First-principles data

Task: estimate the PW91 result for zinc metastannate (C2/m, No. 12).
Answer: volume 12.8 Å^3/atom

Task: estimate the rev-vdW-DF2 result for tungsten dichloride dioxide (Pmc2<sub>1</sub>, No. 26) (under uniaxial strain of -1% in the [100] direction).
Answer: longest W bond length in the first coordination shell 1.798 Å and mean strain normal to the load axis 0.028 %